Calculated properties

Calculations on Br substituting for Se (site 2 of 2) in Y8GaSe4S3 (R-3m) (1 in 8) with r2SCAN meta-GGA yield a lattice parameter along the a axis of 8.020 Å, a lattice parameter c of 20.08 Å, an avg. dopant–NN distance (6 neighbors) of 3.063 Å and a ΔV_atom/V_atom of 0.434 %. Calculations on Re substituting for Ge in Ge2N2O (Cmc21) (8.33% Re) with HSE06 hybrid DFT yield a lattice parameter along the a axis of 9.484 Å, a cell length b of 5.813 Å, a lattice parameter c of 5.140 Å, an avg. dopant–NN distance (4 neighbors) of 1.916 Å and a ΔV_atom/V_atom of 1.957 %. Calculations on a substitutional gallium impurity at the platinum site in PtSSe (P3̄m1) (1 of 8 replaced) with r2SCAN+D3(BJ) yield a lattice parameter along the a axis of 3.638 Å, a lattice parameter c of 10.17 Å, an avg. dopant–NN distance (6 neighbors) of 2.510 Å and a ΔV_atom/V_atom of -2.207 %. With r2SCAN meta-GGA, we obtain for a substitutional phosphorus impurity at the nitrogen site (site 1 of 2) in Zr₄N₃ (P1̄) (1 of 12 replaced) a lattice parameter along the a axis of 3.303 Å, a cell length b of 5.652 Å, a lattice parameter c of 5.728 Å, an avg. dopant–NN distance (6 neighbors) of 2.460 Å and a ΔV_atom/V_atom of 3.868 %. With r2SCAN meta-GGA, we obtain for Sc₄SiAsS₂ (P2/m) a lattice parameter along the a axis of 6.562 Å, a cell length b of 3.774 Å and a lattice parameter c of 6.581 Å. Calculations on Ca substituting for Ir (site 1 of 2) in FeIr3 (P4/mmm) (1 in 24) with DFT (PBEsol) yield a lattice parameter along the a axis of 3.791 Å, a lattice parameter c of 3.783 Å, an avg. dopant–NN distance (12 neighbors) of 2.765 Å and a ΔV_atom/V_atom of 1.762 %. With DFT (PBEsol), we obtain for a substitutional phosphorus impurity at the sulfur site in Yb₂MnS₄ (I4₁/amd) (1 of 16 replaced) a lattice parameter along the a axis of 7.612 Å, a lattice parameter c of 10.78 Å, an average distance from the dopant atom to the nearest neighboring atom of 2.276 Å and a ΔV_atom/V_atom of -0.325 %. With r2SCAN meta-GGA, we obtain for Y₃ZrO (R3̄m) a lattice parameter along the a axis of 6.851 Å and a lattice parameter c of 8.386 Å. With HSE06 hybrid DFT, we obtain for Mg₃SnSSe₃ (Cm) a lattice parameter along the a axis of 13.06 Å, a cell length b of 3.913 Å, a lattice parameter c of 6.835 Å, a density ρ of 4.450 g cm⁻³, an average distance from each atom to its closest neighbor of 2.704 Å and a lattice parameter β (conventional cell) of 100.3 °. With r2SCAN meta-GGA, we obtain for a substitutional chlorine impurity at the selenium site in Ba₂AuSe (Cmcm) (1 of 8 replaced) a lattice parameter along the a axis of 4.548 Å, a cell length b of 25.77 Å, a lattice parameter c of 4.820 Å, an avg. dopant–NN distance (6 neighbors) of 3.366 Å and a ΔV_atom/V_atom of -0.929 %. Calculations on Zn substituting for Ge (9-fold site) in Y5Ge3 (Fmmm) (1 in 12) with r2SCAN meta-GGA yield a lattice parameter along the a axis of 10.93 Å, a cell length b of 11.09 Å, a lattice parameter c of 13.29 Å, an avg. dopant–NN distance (9 neighbors) of 2.998 Å and a ΔV_atom/V_atom of -0.044 %. With DFT (PBEsol), we obtain for CaLaCo₄ (F4̄3m) a lattice parameter along the a axis of 7.105 Å.